{"compound": "Rb2MgZn2Si2H10", "space_group": "P-1", "method": "r2SCANh", "magnetic moment [μB/atom]": 0.0}
{"compound": "BiPbPd", "space_group": "F4̄3m, #216", "method": "r2SCAN", "magnetic moment [μB/atom]": 0.0}
{"compound": "As₂Ba₃CaF₂", "space_group": "P1̄, #2", "method": "HSE06+D3", "magnetic moment [μB/atom]": 0.0}
{"compound": "AuFe₅Pt₄", "space_group": "P4/mmm, #123", "method": "r2SCAN", "remark": "the magnetic order is undecided", "magnetic moment [μB/atom]": 1.7}
{"compound": "B₄Re₃", "space_group": "Cmcm, #63", "method": "r2SCAN", "magnetic moment [μB/atom]": 0.0}
{"compound": "AsCsS₃", "space_group": "C2/m, #12", "method": "r2SCAN+rVV10", "magnetic moment [μB/atom]": 0.0}
{"compound": "C₃Hf₃N₃Sc₂Zr", "space_group": "P3m1, #156", "method": "r2SCAN", "magnetic moment [μB/atom]": 0.0}
{"compound": "O₁₃Sr₅V₃", "space_group": "P6̄, #174", "method": "r2SCAN+U", "magnetic moment [μB/atom]": 0.0}
{"compound": "Ac2O2Te", "space_group": "I4/mmm", "method": "r2SCAN", "magnetic moment [μB/atom]": 0.0}
{"compound": "La4AsN3", "space_group": "Pmmn", "method": "r2SCAN", "magnetic moment [μB/atom]": 0.0}
{"compound": "La2ThHfO7", "space_group": "Cmcm", "method": "r2SCAN+rVV10", "magnetic moment [μB/atom]": 0.0}
{"compound": "CaN₃₆Na₉Zr₂₄", "space_group": "P2, #3", "method": "r2SCAN", "magnetic moment [μB/atom]": 0.0}
{"compound": "boric oxide", "space_group": "Pc, #7", "method": "r2SCAN", "magnetic moment [μB/atom]": 0.0}
{"compound": "nickel dinitrate", "space_group": "P1̄, #2", "method": "r2SCAN+U+rVV10", "remark": "the magnetic order is undecided", "magnetic moment [μB/atom]": 0.1}
{"compound": "MgSO4", "space_group": "I-4", "method": "r2SCAN", "magnetic moment [μB/atom]": 0.0}
{"compound": "Ge5As2Te8", "space_group": "P-3m1", "method": "r2SCAN+rVV10", "magnetic moment [μB/atom]": 0.0}
{"compound": "barium erbium niobate", "space_group": "I4/m, #87", "method": "r2SCAN", "remark": "4f moments left out", "magnetic moment [μB/atom]": 0.0}
{"compound": "AgLu₂NaO₄", "space_group": "P3̄m1, #164", "method": "r2SCAN+rVV10", "magnetic moment [μB/atom]": 0.0}
{"compound": "AlO₄Ru", "space_group": "I4₁md, #109", "method": "r2SCAN", "magnetic moment [μB/atom]": 0.0}
{"compound": "As₁₇Si₄Sm₁₈", "space_group": "P3̄m1, #164", "method": "r2SCAN", "remark": "4f moments left out", "magnetic moment [μB/atom]": 0.0}
{"compound": "Fe₂Ga₃", "space_group": "P3̄m1, #164", "method": "r2SCAN", "remark": "the magnetic order is undecided", "magnetic moment [μB/atom]": 0.0}
{"compound": "SrBe2As2", "space_group": "I4/mmm", "method": "r2SCAN", "magnetic moment [μB/atom]": 0.0}
{"compound": "CaS₂Zn", "space_group": "Pna2₁, #33", "method": "r2SCAN", "magnetic moment [μB/atom]": 0.0}
{"compound": "In₂SeTe₂", "space_group": "R3̄m, #166", "method": "r2SCAN", "magnetic moment [μB/atom]": 0.0}
{"compound": "PdPtS₄", "space_group": "P2₁/c, #14", "method": "r2SCAN+rVV10", "magnetic moment [μB/atom]": 0.0}
{"compound": "Al₃CNb₃", "space_group": "Fd3̄m, #227", "method": "r2SCAN", "magnetic moment [μB/atom]": 0.0}
{"compound": "Li₂Mo₂O₈Zn", "space_group": "R3, #146", "method": "r2SCAN+U", "magnetic moment [μB/atom]": 0.0}
{"compound": "Bi₄C₆Cs₂Ta₂Zr₇", "space_group": "R3̄, #148", "method": "r2SCAN", "remark": "the magnetic order is undecided", "magnetic moment [μB/atom]": 0.0}
{"compound": "AlAs₃Ba₃", "space_group": "Cmce, #64", "method": "r2SCAN+rVV10", "magnetic moment [μB/atom]": 0.0}
{"compound": "O₁₆Rh₈Sr₃", "space_group": "Pmm2, #25", "method": "r2SCAN", "remark": "the magnetic order is undecided", "magnetic moment [μB/atom]": 0.0}
{"compound": "CoNiSi", "space_group": "P6₃/mmc, #194", "method": "r2SCAN", "magnetic moment [μB/atom]": 0.0}
{"compound": "Ba₃Ge₅Si", "space_group": "P31m, #157", "method": "r2SCAN+rVV10", "magnetic moment [μB/atom]": 0.0}